First-principles data

PBEsol run on AuGeAs in R3m, No. 160 finished: incompressibility = 63 GPa
LAK run on CdSnPAs in I2₁2₁2₁, No. 24 finished: conduction-band effective mass = 0.06 mₑ
HSE06+D3 run on Bi₂OS₂ in P4/nmm, No. 129, +4.5% shear strain between [001] and [100] finished: mean NN distance = 2.464 angstrom, shortest O–neighbor distance in the first coordination shell = 2.310 angstrom, distance from oxygen to the furthest atom in its first coordination sphere = 2.343 angstrom
optB88-vdW run on ScRhPt2 in P4/mmm, -2% uniaxial strain along [100] finished: mean atomic volume = 15.7 Å³/atom